Calculated properties

substrate-free (100) film of beta-Ga2O3 (C2/m) made up of 6 cationic layers, indexed on a 12.2 × 3.0 × 5.8 Å cell, 2×1 cell, bare, doped with 1 Mg for Ga and 1 interstitial H per 35 Å² cell, dopants in the middle layers; PBEsol on r2SCAN+rVV10 geometries (remark: not checked against measurements); solution energy (taking up rock-salt MgO and H2O and giving off β-Ga2O3): -0.103 eV per Mg; absolute value of the change in the vacuum potential jump on dopant incorporation: 0.17 eV
gaseous Co(C2Me2)(CO)2(NO), name: (2-butyne)dicarbonyl(nitrosyl)cobalt; G0W0@ωB97X-D3(BJ)//ωB97X-D3(BJ) (remark: not checked against measurements; spin-contaminated); ionization energy of occupied level 1, counted from the highest, degenerate levels grouped: 7.6 eV; ionization energy of occupied level 2, counted from the highest, degenerate levels grouped: 7.6 eV; ionization energy of occupied level 3, counted from the highest, degenerate levels grouped: 7.9 eV; ionization energy of occupied level 4, counted from the highest, degenerate levels grouped: 8.3 eV; ionization energy of occupied level 5, counted from the highest, degenerate levels grouped: 8.4 eV; ionization energy of occupied level 6, counted from the highest, degenerate levels grouped: 8.6 eV